Within r2SCAN, the Ir-N pair (Ir on Cu's site and interstitial N) in Cu (space group Fm-3m) (108-site supercell, 1.95 Å apart, sharing 4 host neighbours, N beside 5 Cu) is found to have a shortest N-Cu interatomic distance of 1.91 angstrom.